Calculated properties

Formula & Symmetry & Case & Method & Remark & Result \\
\hline
orthorhombic Li$_8$SiGeO$_8$ & Amm2, #38 & under uniaxial strain of -1.6% in the [010] direction & PET-OMAD-S (machine-learned potential) & - & E$_{strained}$ − E$_{unstrained}$ 1.088 meV atom⁻¹; uniaxial normal stress (compression negative) -2.323 GPa \\
trigonal Mo$_2$SSe$_3$ & P$\bar{3}$m1, #164 & (0001) biaxial strain, ε$_∥$ = +1.5%, ε$_⊥$ = 0 & r2SCAN+rVV10 & - & harmonic mean of the directional hole effective masses 0.899 mₑ \\
tetragonal Mg$_4$ScNbO$_8$ (magnesium scandium niobium oxide) & I$\bar{4}$, #82 & - & DFT-PBE & - & crystal density 3.126 g/cm3; mean distance to the closest neighbouring atom 1.912 Å; lattice parameter along the a axis 7.345 Å; cell parameter along the c axis 7.150 Å; Sc-site bond length averaged over the 4 nearest neighbours 1.982 Å \\
orthorhombic SbI$_4$ & Imma, #74 & - & PET-MAD-S 1.6 (machine-learned potential) & doubtful: it includes the strain energy of another functional's geometry & enthalpy of formation -0.34 eV atom⁻¹ \\
tetragonal In$_2$GaP$_3$ (indium gallium phosphide) & I$\bar{4}$m2, #119 & - & DFT-PBEsol & - & lowest optical-branch frequency at the BZ center (negative for an imaginary mode) 61.95 cm^-1 \\
orthorhombic Ta$_5$MoC$_6$ (tantalum molybdenum carbide) & Cmmm, #65 & - & RPBE & - & electronic density of states near the Fermi level (within about 0.4 eV) 0.370 states/eV per atom \\
monoclinic GaAl$_3$O$_6$ (gallium aluminum oxide) & Cm, #8 & (001) plane strained biaxially by +1.5% & DFT-PBEsol & doubtful & harmonic mean of the directional hole effective masses 4.463 mₑ \\
orthorhombic K$_2$Ti$_2$MnO$_7$ (potassium titanium manganese oxide) & P2$_1$2$_1$2, #18 & - & DFT (r2SCAN) & - & maximum local spin moment 2.730 Bohr magnetons \\
Sn3SiC4 & P-43m & P-42m order & DFT-PBE & - & lattice parameter along the a axis 4.902 Å; crystal density 6.095 g/cm3; mean distance to the closest neighbouring atom 2.034 Å \\
trigonal HfGe$_2$SiO$_8$ & P3, #143 & (0001) plane strained biaxially by +1.2% & DFT-PBE & doubtful & harmonic mean of the directional hole effective masses 2.748 mₑ \\
monoclinic CuNaH$_2$S$_2$ & C2, #5 & - & DFT (r2SCAN) & - & enthalpy of formation -0.44 eV atom⁻¹ \\
monoclinic Ag$_2$NiSn intermetallic & Pm, #6 & - & DFT (LDA) & - & enthalpy of formation 0.07 eV atom⁻¹ \\
Pd4Bi3Sb & P-6m2 & - & WC & - & calculated bandgap energy 0.00 eV \\
tetragonal ZnSnO$_2$ (zinc tin oxide) & P4mm, #99 & - & r2SCAN+rVV10 & - & average volume per atom 16.6 Å³ per atom \\
hexagonal HfV$_4$C$_3$ (hafnium vanadium carbide) & P6$_3$/mmc, #194 & under uniaxial strain of +1% in the [0001] direction & optB88-vdW & - & calculated bandgap energy 0.00 eV \\
rhombohedral InSbSe$_2$Te & R3m, #160 & (0001) biaxial strain, ε$_∥$ = +2%, ε$_⊥$ = 0 & PBE+D3(BJ) & - & E$_{strained}$ − E$_{unstrained}$ 7.169 meV atom⁻¹; mean in-plane stress (negative in compression) 1.998 GPa \\
perovskite cesium calcium fluoride & - & (001) plane strained biaxially by +1% & PBE0@PBE & - & calculated bandgap energy 10.11 eV \\
trigonal TiCoNi$_2$Al$_2$ intermetallic & P3m1, #156 & (0001) plane strained biaxially by +3% & EAM (force field) & - & E$_{strained}$ − E$_{unstrained}$ 14.54 meV atom⁻¹; mean in-plane stress (negative in compression) 4.972 GPa \\
monoclinic Ni$_3$IrGe$_2$Si$_2$ & Pm, #6 & - & DFT-PBEsol & - & lattice parameter along the a axis 5.301 Å; unit-cell parameter b 3.393 Å; cell parameter along the c axis 5.827 Å; crystal density 9.028 g/cm3; mean distance to the closest neighbouring atom 2.328 Å; β angle of the conventional unit cell 90.25 ° \\
rhombohedral Al$_5$P$_4$As & R3m, #160 & - & DFT-PBEsol & - & enthalpy of formation -0.55 eV atom⁻¹ \\
MgZn2O3 & Imm2 & - & DFT-PBEsol & - & average volume per atom 11.9 Å³ per atom \\
wurtzite gallium nitride & - & - & SevenNet-l3i5 (machine-learned potential) & - & lowest optical-branch frequency at the BZ center (negative for an imaginary mode) 138.9 cm^-1 \\
Ba2SnTiO6 & P4mm & - & PBEsol0 & - & calculated bandgap energy 4.34 eV \\
rock salt scandium nitride & Fm$\bar{3}$m, #225 & under uniaxial strain of +1.2% in the [110] direction & DFT-PBEsol & - & electronic density of states near the Fermi level (within about 0.2 eV) 0.029 states/eV per atom; E$_{strained}$ − E$_{unstrained}$ 1.839 meV atom⁻¹; uniaxial normal stress (compression negative) 4.626 GPa \\